Calculated properties

When BaRhSiN [P4/nmm] is calculated with r2SCAN, the Si–N nearest-neighbor distance is 1.69 angstrom, the Rh–Si nearest-neighbor distance is 2.38 angstrom and the Ba–N nearest-neighbor distance is 2.81 angstrom.